At the r2SCAN+U level, Rb3Y3NpO8 (space group No. 166) shows a width of the fully spin-polarized energy window below the VBM of 1.85 eV and an energy of the other spin channel's band edge above the conduction band minimum of 0.21 eV.

At the r2SCAN+U level, Fr2UBr6 (space group No. 225) shows a width of the fully spin-polarized energy window below the VBM of 0.91 eV and an energy of the other spin channel's band edge above the conduction band minimum of 1.01 eV.

At the r2SCAN+U level, Cs2ZnFe3F12 (space group No. 12) shows a width of the fully spin-polarized energy window below the VBM of 1.63 eV and an energy of the other spin channel's band edge above the conduction band minimum of 0.01 eV.

According to r2SCAN+U, Cs4Np3Si4O17 (space group No. 12) has a width of the fully spin-polarized energy window below the VBM of 0.41 eV and an energy of the other spin channel's band edge above the conduction band minimum of 1.41 eV.

According to r2SCAN+U, Pb2CrF7 (space group No. 14) has a width of the fully spin-polarized energy window below the VBM of 1.02 eV and an energy of the other spin channel's band edge above the conduction band minimum of 0.71 eV.

According to r2SCAN+U, Rb2NpCl8 (space group No. 12) has a width of the fully spin-polarized energy window below the VBM of 0.32 eV and an energy of the other spin channel's band edge above the conduction band minimum of 0.47 eV.

According to r2SCAN+U, Cs2NaMnF6 (space group No. 12) has a width of the fully spin-polarized energy window below the VBM of 2.06 eV and an energy of the other spin channel's band edge above the conduction band minimum of 2.09 eV.

At the r2SCAN+U level, RbPuV2O8 (space group C2/m) shows a width of the fully spin-polarized energy window below the VBM of 0.45 eV and an energy of the other spin channel's band edge above the conduction band minimum of 0.59 eV.

According to r2SCAN+U, LaFe2SnO6 (space group No. 1) has a width of the fully spin-polarized energy window below the VBM of 1.06 eV and an energy of the other spin channel's band edge above the conduction band minimum of 0.71 eV.

At the r2SCAN+U+rVV10 level, InTiSnCl6 (space group No. 5) shows a width of the fully spin-polarized energy window below the VBM of 0.55 eV and an energy of the other spin channel's band edge above the conduction band minimum of 0.58 eV.

At the r2SCAN+U level, Gd2Cu(SeO3)4 (space group No. 14) shows a width of the fully spin-polarized energy window below the VBM of 0.09 eV and an energy of the other spin channel's band edge above the conduction band minimum of 1.76 eV.

According to r2SCAN+U+rVV10, K2CuMnBr6 (space group No. 87) has a width of the fully spin-polarized energy window below the VBM of 0.73 eV and an energy of the other spin channel's band edge above the conduction band minimum of 2.79 eV.

At the r2SCAN+rVV10 level, C14H24Cu2O18 (space group No. 2) shows a width of the fully spin-polarized energy window below the VBM of 0.05 eV and an energy of the other spin channel's band edge above the conduction band minimum of 0.92 eV.

At the r2SCAN+U level, BaBe2MnCl8 (space group R-3) shows a width of the fully spin-polarized energy window below the VBM of 0.46 eV and an energy of the other spin channel's band edge above the conduction band minimum of 0.40 eV.

At the r2SCAN+U level, K2CoCl2F2 (space group No. 12) shows a width of the fully spin-polarized energy window below the VBM of 0.34 eV and an energy of the other spin channel's band edge above the conduction band minimum of 1.36 eV.

According to r2SCAN, Na3Ce2YS6 (space group No. 12) has a width of the fully spin-polarized energy window below the VBM of 2.05 eV and an energy of the other spin channel's band edge above the conduction band minimum of 0.13 eV.

According to r2SCAN, Eu6TeO12 (space group R-3) has a width of the fully spin-polarized energy window below the VBM of 1.25 eV and an energy of the other spin channel's band edge above the conduction band minimum of 2.51 eV.

According to r2SCAN, Tm6ReO12 (space group R-3) has a width of the fully spin-polarized energy window below the VBM of 1.82 eV and an energy of the other spin channel's band edge above the conduction band minimum of 0.33 eV.

According to r2SCAN+U, Na6TiCl8 (space group R-3m) has a width of the fully spin-polarized energy window below the VBM of 3.25 eV and an energy of the other spin channel's band edge above the conduction band minimum of 0.68 eV.

At the r2SCAN+rVV10 level, Na2NbI6 (space group No. 148) shows a width of the fully spin-polarized energy window below the VBM of 0.86 eV and an energy of the other spin channel's band edge above the conduction band minimum of 0.54 eV.

At the r2SCAN+U level, Li2CdNpF8 (space group I-4) shows a width of the fully spin-polarized energy window below the VBM of 2.08 eV and an energy of the other spin channel's band edge above the conduction band minimum of 1.03 eV.

At the r2SCAN+U level, K2CuP4O12 (space group No. 9) shows a width of the fully spin-polarized energy window below the VBM of 0.07 eV and an energy of the other spin channel's band edge above the conduction band minimum of 2.98 eV.

According to r2SCAN+rVV10, CrUS4 (space group No. 10) has a width of the fully spin-polarized energy window below the VBM of 0.31 eV and an energy of the other spin channel's band edge above the conduction band minimum of 0.57 eV.

According to r2SCAN+U, VOF (space group P21/c) has a width of the fully spin-polarized energy window below the VBM of 2.59 eV and an energy of the other spin channel's band edge above the conduction band minimum of 1.41 eV.

At the r2SCAN+U level, RaPuCl6 (space group R-3) shows a width of the fully spin-polarized energy window below the VBM of 0.31 eV and an energy of the other spin channel's band edge above the conduction band minimum of 1.06 eV.

According to r2SCAN, NaBaFeH6 (space group No. 216) has a width of the fully spin-polarized energy window below the VBM of 0.69 eV and an energy of the other spin channel's band edge above the conduction band minimum of 0.67 eV.

At the r2SCAN+U level, Cs2Rb3PuO6 (space group C2/m) shows a width of the fully spin-polarized energy window below the VBM of 0.01 eV and an energy of the other spin channel's band edge above the conduction band minimum of 0.26 eV.

At the r2SCAN level, MgMnCr4Se8 (space group F-43m) shows a width of the fully spin-polarized energy window below the VBM of 0.58 eV and an energy of the other spin channel's band edge above the conduction band minimum of 0.65 eV.

At the r2SCAN level, double perovskite La2ZnIrO6 shows a width of the fully spin-polarized energy window below the VBM of 0.09 eV and an energy of the other spin channel's band edge above the conduction band minimum of 2.11 eV.

At the r2SCAN+U level, KPuBr5 (space group C2/c) shows a width of the fully spin-polarized energy window below the VBM of 0.16 eV and an energy of the other spin channel's band edge above the conduction band minimum of 1.19 eV.

According to r2SCAN, Cu3F8 (space group No. 14) has a width of the fully spin-polarized energy window below the VBM of 0.23 eV and an energy of the other spin channel's band edge above the conduction band minimum of 1.30 eV.

At the r2SCAN+U level, RbCu2H3Se2O10 (space group No. 12) shows a width of the fully spin-polarized energy window below the VBM of 0.15 eV and an energy of the other spin channel's band edge above the conduction band minimum of 1.51 eV.